Simulation summary

## Ti5Rh6Cu in Immm
r2SCAN results
Ti 3d projected DOS at the Fermi level (states/eV per Ti atom): 1.01
Rh 4d projected DOS at the Fermi level (states/eV per Rh atom): 0.40
Cu 3d projected DOS at the Fermi level (states/eV per Cu atom): 0.14

## rhombohedral AlAu4Ga2Sr in R-3m
r2SCAN results
Sr 4d projected DOS at the Fermi level (states/eV per Sr atom): 0.38
Au 5d projected DOS at the Fermi level (states/eV per Au atom): 0.073
Ga 4s projected DOS at the Fermi level (states/eV per Ga atom): 0.092
Ga 4p projected DOS at the Fermi level (states/eV per Ga atom): 0.30
Al 3p projected DOS at the Fermi level (states/eV per Al atom): 0.29

## orthorhombic AgCrO4 in Cmcm
r2SCAN results
Ag 4d projected DOS at the Fermi level (states/eV per Ag atom): 0.15
Cr 3d projected DOS at the Fermi level (states/eV per Cr atom): 0.038
O 2p projected DOS at the Fermi level (states/eV per O atom): 0.051

## rhombohedral Ga2Ni3S2 in R-3m
r2SCAN results
Ni 3d projected DOS at the Fermi level (states/eV per Ni atom): 0.67
Ga 4s projected DOS at the Fermi level (states/eV per Ga atom): 0.14
Ga 4p projected DOS at the Fermi level (states/eV per Ga atom): 0.14
S 3p projected DOS at the Fermi level (states/eV per S atom): 0.32

## orthorhombic PdPtV in Cmcm
r2SCAN results
V 3d projected DOS at the Fermi level (states/eV per V atom): 0.67
Pd 4d projected DOS at the Fermi level (states/eV per Pd atom): 0.36
Pt 5d projected DOS at the Fermi level (states/eV per Pt atom): 0.25

## NpCu4Al8 in I4/mmm
r2SCAN results
Np 6d projected DOS at the Fermi level (states/eV per Np atom): 0.43
Np 5f projected DOS at the Fermi level (states/eV per Np atom): 0.43
Cu 3d projected DOS at the Fermi level (states/eV per Cu atom): 0.059
Al 3p projected DOS at the Fermi level (states/eV per Al atom): 0.14

## orthorhombic AuHfSi in Cmcm
r2SCAN results
Hf 5d projected DOS at the Fermi level (states/eV per Hf atom): 0.66
Au 5d projected DOS at the Fermi level (states/eV per Au atom): 0.083
Si 3p projected DOS at the Fermi level (states/eV per Si atom): 0.14

## monoclinic AgAl2Cu2Zn2 in C2/m
r2SCAN results
Cu 3d projected DOS at the Fermi level (states/eV per Cu atom): 0.083
Ag 4d projected DOS at the Fermi level (states/eV per Ag atom): 0.085
Zn 3d projected DOS at the Fermi level (states/eV per Zn atom): 0.010
Al 3p projected DOS at the Fermi level (states/eV per Al atom): 0.34

## tetragonal AlAu12Zn3 in P4/mmm
r2SCAN results
Au 5d projected DOS at the Fermi level (states/eV per Au atom): 0.10
Zn 3d projected DOS at the Fermi level (states/eV per Zn atom): 0.003
Al 3p projected DOS at the Fermi level (states/eV per Al atom): 0.58

## tetragonal AlHf3Rh4 in P4/mmm
r2SCAN results
Hf 5d projected DOS at the Fermi level (states/eV per Hf atom): 0.54
Rh 4d projected DOS at the Fermi level (states/eV per Rh atom): 0.54
Al 3p projected DOS at the Fermi level (states/eV per Al atom): 0.28

## cubic BCa2Pd6 in Fm-3m
r2SCAN results
Ca 3d projected DOS at the Fermi level (states/eV per Ca atom): 0.16
Pd 4d projected DOS at the Fermi level (states/eV per Pd atom): 0.076
B 2p projected DOS at the Fermi level (states/eV per B atom): 0.32

## hexagonal AsCHfNb in P-6m2
r2SCAN results
Hf 5d projected DOS at the Fermi level (states/eV per Hf atom): 0.19
Nb 4d projected DOS at the Fermi level (states/eV per Nb atom): 0.50
C 2p projected DOS at the Fermi level (states/eV per C atom): 0.034
As 4s projected DOS at the Fermi level (states/eV per As atom): 0.009
As 4p projected DOS at the Fermi level (states/eV per As atom): 0.046

## tetragonal AgPd6Pt in P4/mmm
r2SCAN results
Pd 4d projected DOS at the Fermi level (states/eV per Pd atom): 1.13
Pt 5d projected DOS at the Fermi level (states/eV per Pt atom): 1.28
Ag 4d projected DOS at the Fermi level (states/eV per Ag atom): 0.092

## rhombohedral Mg4Pt5Sb4 in R3m
r2SCAN results
Pt 5d projected DOS at the Fermi level (states/eV per Pt atom): 0.31
Sb 5s projected DOS at the Fermi level (states/eV per Sb atom): 0.050
Sb 5p projected DOS at the Fermi level (states/eV per Sb atom): 0.54

## triclinic Ni7PdRh2 in P-1
r2SCAN results
Ni 3d projected DOS at the Fermi level (states/eV per Ni atom): 1.04
Rh 4d projected DOS at the Fermi level (states/eV per Rh atom): 0.79
Pd 4d projected DOS at the Fermi level (states/eV per Pd atom): 0.44

## tetragonal Au3La2Si4Zn in P-4m2
r2SCAN results
La 5d projected DOS at the Fermi level (states/eV per La atom): 0.26
La 4f projected DOS at the Fermi level (states/eV per La atom): 0.075
Au 5d projected DOS at the Fermi level (states/eV per Au atom): 0.077
Zn 3d projected DOS at the Fermi level (states/eV per Zn atom): 0.010
Si 3p projected DOS at the Fermi level (states/eV per Si atom): 0.22

## tetragonal MnNiO6Ta in P4_2nm
r²SCAN+U results
Ni 3d projected DOS at the Fermi level (states/eV per Ni atom): 0.084
Mn 3d projected DOS at the Fermi level (states/eV per Mn atom): 0.022
Ta 5d projected DOS at the Fermi level (states/eV per Ta atom): 0.008
O 2p projected DOS at the Fermi level (states/eV per O atom): 0.051

## orthorhombic BaBiPd3 in Imma
r²SCAN+rVV10 results
Ba 5d projected DOS at the Fermi level (states/eV per Ba atom): 0.29
Pd 4d projected DOS at the Fermi level (states/eV per Pd atom): 0.36
Bi 6s projected DOS at the Fermi level (states/eV per Bi atom): 0.049
Bi 6p projected DOS at the Fermi level (states/eV per Bi atom): 0.68

## orthorhombic AgCd2Mg in Pmmn
r2SCAN results
Ag 4d projected DOS at the Fermi level (states/eV per Ag atom): 0.028
Cd 4d projected DOS at the Fermi level (states/eV per Cd atom): 0.004

## hexagonal CuFe3Zr2 in P6_3/mmc
r2SCAN results
Zr 4d projected DOS at the Fermi level (states/eV per Zr atom): 0.85
Fe 3d projected DOS at the Fermi level (states/eV per Fe atom): 0.53
Cu 3d projected DOS at the Fermi level (states/eV per Cu atom): 0.24

## monoclinic CMnSi2WY2 in Cm
r2SCAN results
Y 4d projected DOS at the Fermi level (states/eV per Y atom): 0.55
W 5d projected DOS at the Fermi level (states/eV per W atom): 0.62
Mn 3d projected DOS at the Fermi level (states/eV per Mn atom): 0.66
Si 3p projected DOS at the Fermi level (states/eV per Si atom): 0.15
C 2p projected DOS at the Fermi level (states/eV per C atom): 0.091

## Ti2CdC in P63/mmc
r2SCAN results
Ti 3d projected DOS at the Fermi level (states/eV per Ti atom): 0.71
Cd 4d projected DOS at the Fermi level (states/eV per Cd atom): 0.013
C 2p projected DOS at the Fermi level (states/eV per C atom): 0.066

## FeRhAu in Cmcm
r2SCAN results
Fe 3d projected DOS at the Fermi level (states/eV per Fe atom): 0.45
Rh 4d projected DOS at the Fermi level (states/eV per Rh atom): 0.47
Au 5d projected DOS at the Fermi level (states/eV per Au atom): 0.096

## orthorhombic Fe8RhS8 in Fmmm
r2SCAN results
Fe 3d projected DOS at the Fermi level (states/eV per Fe atom): 0.36
Rh 4d projected DOS at the Fermi level (states/eV per Rh atom): 0.74
S 3p projected DOS at the Fermi level (states/eV per S atom): 0.062

## rhombohedral NiPd in R-3m
r2SCAN results
Ni 3d projected DOS at the Fermi level (states/eV per Ni atom): 0.39
Pd 4d projected DOS at the Fermi level (states/eV per Pd atom): 0.40

## Mn2Pd3Pt7 in Fmmm
r2SCAN results
Mn 3d projected DOS at the Fermi level (states/eV per Mn atom): 0.28
Pd 4d projected DOS at the Fermi level (states/eV per Pd atom): 1.08
Pt 5d projected DOS at the Fermi level (states/eV per Pt atom): 1.11

## orthorhombic HfScZn4 in Pmmm
r2SCAN results
Sc 3d projected DOS at the Fermi level (states/eV per Sc atom): 1.27
Hf 5d projected DOS at the Fermi level (states/eV per Hf atom): 1.48
Zn 3d projected DOS at the Fermi level (states/eV per Zn atom): 0.021

## monoclinic AlGa2Hf2 in C2/m
r2SCAN results
Hf 5d projected DOS at the Fermi level (states/eV per Hf atom): 0.75
Ga 4s projected DOS at the Fermi level (states/eV per Ga atom): 0.012
Ga 4p projected DOS at the Fermi level (states/eV per Ga atom): 0.13
Al 3p projected DOS at the Fermi level (states/eV per Al atom): 0.12

## rhombohedral ordered PtTe0.5Se0.5 in R3m
r²SCAN+rVV10 results
Pt 5d projected DOS at the Fermi level (states/eV per Pt atom): 0.28
Te 5s projected DOS at the Fermi level (states/eV per Te atom): 0.017
Te 5p projected DOS at the Fermi level (states/eV per Te atom): 0.58
Se 4p projected DOS at the Fermi level (states/eV per Se atom): 0.59

## monoclinic FrPtSb in P2_1/c
r²SCAN+rVV10 results
Pt 5d projected DOS at the Fermi level (states/eV per Pt atom): 0.18
Sb 5s projected DOS at the Fermi level (states/eV per Sb atom): 0.011
Sb 5p projected DOS at the Fermi level (states/eV per Sb atom): 0.47

## cubic Ga12RhSc4 in Im-3m
r2SCAN results
Sc 3d projected DOS at the Fermi level (states/eV per Sc atom): 0.42
Rh 4d projected DOS at the Fermi level (states/eV per Rh atom): 0.25
Ga 4s projected DOS at the Fermi level (states/eV per Ga atom): 0.046
Ga 4p projected DOS at the Fermi level (states/eV per Ga atom): 0.16

## monoclinic MnNa2Se6V2 in C2/m
r2SCAN results
Mn 3d projected DOS at the Fermi level (states/eV per Mn atom): 0.027
V 3d projected DOS at the Fermi level (states/eV per V atom): 0.39
Se 4p projected DOS at the Fermi level (states/eV per Se atom): 0.091